{"formula": "FeCoZn", "sg": "I4mm, tetragonal", "xc": "HISS", "remark": "doubtful: the cells may be in different spin or electronic states, so their differences needn't come from the stated change", "largest local spin magnetic moment μ_spin [μ_B]": 3.217}
{"formula": "HfRu2In", "sg": "P4/mmm, tetragonal", "case": "neutral missing Hf atom, calculated in a cell of 32 atoms", "xc": "r²SCAN", "mean outward relaxation of the nearest neighbours around the defect [Å]": 0.008, "largest displacement magnitude among host-lattice atoms [Å]": 0.068}
{"formula": "Ca2SnBiO6", "sg": "R3, rhombohedral", "case": "neutral Bi on the Ca site (site 1 of 2), calculated in a cell of 30 atoms", "xc": "GGA-PBEsol", "electronic DOS in a window of about ±0.4 eV centered on the Fermi energy [states/eV per atom]": 0.146}
{"formula": "Nb4Co3PtGe4", "sg": "Pm, monoclinic", "xc": "SevenNet-l3i5 (machine-learned potential)", "shear sound speed (polycrystalline) [km/s]": 2.599, "Debye temperature ΘD from the average sound velocity [K]": 354.3}
{"formula": "ordered Ga0.4Al0.6P", "sg": "C2, monoclinic", "case": "(100) face, film 17.3 angstroms in thickness", "xc": "HSE", "CBM depth below vacuum [eV]": 4.37}
{"formula": "NiCuZnAl", "sg": "P4mm, tetragonal", "case": "neutral Cu on the Zn site, pure-element reservoirs, 32-atom supercell", "xc": "WC", "remark": "doubtful: it includes the strain energy of another functional's geometry", "defect formation energy [eV]": 0.36}
{"formula": "YCu2O4", "sg": "I41/a, tetragonal", "case": "Gd replacing Y, 1 of 4 replaced", "xc": "GGA-PBEsol", "substitutional energy [eV]": 0.26}
{"formula": "RuAgCu2", "sg": "P3m1, trigonal", "case": "(11-20) face, film 5.3 angstroms in thickness", "xc": "HSE", "electronic DOS in a window of about ±0.2 eV centered on the Fermi energy [states/eV per atom]": 0.380, "DOS spin polarization near EF [%]": -1.02, "largest local spin magnetic moment μ_spin [μ_B]": 0.740}
{"formula": "Ca2CoCu2O5", "sg": "Cmmm, orthorhombic", "xc": "r²SCAN", "mass per unit volume [g/cm3]": 4.863, "mean nearest-neighbour distance [Å]": 2.016, "unit cell dimension a [Å]": 3.874, "length of lattice vector b [Å]": 19.01, "c lattice constant [Å]": 3.211, "average distance between Cu and its 4 nearest neighbours [Å]": 1.928}
{"formula": "LaCo4Si", "sg": "Cmmm, orthorhombic", "xc": "LDA", "calculated energy gap [eV]": 0.00}
{"formula": "CaPtSi", "sg": "P213, cubic", "xc": "rMS-RPBEl", "electronic DOS in a window of about ±0.4 eV centered on the Fermi energy [states/eV per atom]": 0.267}
{"formula": "Ga7P4As2Sb", "sg": "R3m", "case": "In substituting for Ga (site 3 of 7), 1 in 21", "xc": "SG4", "remark": "doubtful: it includes the strain energy of another functional's geometry", "substitutional energy [eV]": 0.43}
{"formula": "BaRh2In", "sg": "P63/mmc", "case": "(10-10) surface, 8.0 Å film", "xc": "r²SCAN", "E_vac − EF [eV]": 2.96}
{"formula": "FeNi2", "sg": "P-62m, hexagonal", "xc": "r²SCAN", "electronic DOS in a window of about ±0.2 eV centered on the Fermi energy [states/eV per atom]": 0.868, "DOS spin polarization near EF [%]": -68.70, "largest local spin magnetic moment μ_spin [μ_B]": 2.931}
{"formula": "HfTaTi2Se8", "sg": "Cm, monoclinic", "case": "two-dimensional structure, 1L nanosheet", "xc": "r²SCAN+SOC", "electronic DOS in a window of about ±0.2 eV centered on the Fermi energy [states/eV per atom]": 0.395}
{"formula": "MgHg2Zn3Te6", "sg": "P3m1, trigonal", "case": "Cd replacing Hg (site 2 of 2), 1 of 8 replaced", "xc": "r²SCAN", "substitutional energy [eV]": -0.75}
{"formula": "Mo2Re2S5Te3", "sg": "Pm, monoclinic", "case": "As replacing S (site 4 of 5), 1 of 10 replaced", "xc": "rVV10", "substitutional energy [eV]": 0.71}
{"formula": "SrLaAgIn", "case": "(110)-oriented film, thickness ≈ 8 Å, Ga substituted for the outermost In", "xc": "HISS+SOC", "E_vac − EF [eV]": 3.00}
{"formula": "Mo2CuAl3", "sg": "P63/mmc, hexagonal", "xc": "PET-OMat-S (machine-learned potential)", "formation energy per atom [eV atom⁻¹]": -0.17}
{"formula": "BiAlO3", "case": "(100)-oriented film, roughly 8 angstroms thick, using the ordered phase's crystallographic axes, outermost bismuth atoms replaced by lanthanum", "xc": "GGA-PBEsol", "VBM depth below vacuum [eV]": 5.64}
{"formula": "YF3", "sg": "P-3c1, trigonal", "case": "(0001) face, film 10.4 angstroms in thickness", "xc": "SevenNet-l3i5 (machine-learned potential)", "surface energy [J m⁻²]": 0.46}
{"formula": "Ti3WMo2B4", "sg": "Amm2, orthorhombic", "case": "neutral Mo on the Ti site (12-fold site), pure-element reservoirs, 30-atom supercell", "xc": "AM05", "remark": "doubtful: it includes the strain energy of another functional's geometry", "defect formation energy [eV]": 0.51}
{"formula": "HfTa2C2", "sg": "Immm, orthorhombic", "case": "neutral Ta on the Hf site, calculated in a cell of 35 atoms", "xc": "r²SCAN", "mean outward relaxation of the nearest neighbours around the defect [Å]": -0.038, "largest displacement magnitude among host-lattice atoms [Å]": 0.045}
{"formula": "ZrTi2TaGe2", "sg": "P4mm, tetragonal", "xc": "HSE", "electronic DOS in a window of about ±0.4 eV centered on the Fermi energy [states/eV per atom]": 0.543}